Computed values

| Crystal | Symmetry | Functional | r2SCAN electronic dielectric constant ε∞ |
|---|---|---|---|
| SbCl3 | P63/mmc | r2SCAN, on the structure from HSE06+D3 | 3.66 |